Computed values

When HfZr$_3$BN$_3$ (No. 221) is calculated with DFT (r2SCAN), the nearest-neighbour bond length d(Hf–N) is 2.32 Å and the nearest-neighbour bond length d(Zr–B) is 2.32 Å.